According to LAK on r2SCAN geometries, cubic BN (F-43m) with Mg on 6.25% of the B sites (5.3×10²¹ cm⁻³) (periodic array of neutral dopants, at the undoped r2SCAN lattice, no spin-orbit coupling) (remark: not checked against measurements) has a Fermi level below the valence band edge (undoped host with as many holes in rigid bands) of 0.515 eV and a density of states at the Fermi level (undoped host with as many holes in rigid bands) of 1.6e+22 per eV per cm³.